Computed values

Task: estimate the DFT-r2SCAN result for ZnPbBi2 (I-42d) (remark: without LO-TO splitting).
Answer: highest Γ-point phonon frequency 167 cm-1

Q: What does OFR2 give for Ca₂PtPd (Fm3̄m, cubic)?
A: The near-Fermi-level density of states (DOS, window half-width ≈ 0.2 eV) is 0.240 states/eV per atom.

Task: estimate the BEEF-vdW result for LaCoP (I4₁md, tetragonal) (-1.6% biaxial strain parallel to (001)).
Answer: volume per atom 18.7 Å³/atom

Task: estimate the DFT-r2SCAN result for ordered Mg₀.₅Cd₀.₅Se (P4̄m2, tetragonal).
Answer: direction-averaged lattice contribution to the thermal conductivity at 300 K 8.095 W/m-K, phonon thermal conductivity perpendicular to the c-axis at 300 K 8.701 W/m-K, κL,c(300 K) 6.883 W/m-K and directionally averaged lattice thermal conductivity at 300 K without isotope scattering 8.399 W/m-K